First-principles data

crystal  symmetry  experiment  method  remark  highest optical phonon frequency at Γ [cm-1]
RuMnP  P-62m  -  SevenNet-l3i5 (machine-learned potential)  not the ground state; without LO-TO splitting  425
Mn2N  P-31m  -  MACE-MPA-0 (machine-learned potential)  without LO-TO splitting  477
HfLa3N2  I4/mmm  -  PET-OMat-S (machine-learned potential)  without LO-TO splitting  559
Hg7Pt  Fm-3m  -  MACE-MPA-0 (machine-learned potential)  without LO-TO splitting  92
Mg3Hg2S4Se  I-4m2  -  PET-MAD-S 1.6 (machine-learned potential)  without LO-TO splitting  368
AlCo2Ti2  Immm  -  DFT-PBEsol  without LO-TO splitting  402
Zn2Cd3S3Te2  R3m  -  DFT-PBEsol  without LO-TO splitting  309
BC8 Ge  -  Ge (diamond type, Fd-3m): highest zone-centre phonon 301 cm⁻¹ (Raman scattering)  DFT (LDA)  without LO-TO splitting  257